Calculated properties

We ran r²SCAN+U on the (11-1) surface of Cu2Ta4O11 (C2/c) and found that its surface formation energy is 1.14 J/m^2.

We ran r²SCAN+rVV10 on RuSc$_{3}$Cl$_{4}$ (#87) and found that its heat of formation is -1.85 eV atom⁻¹.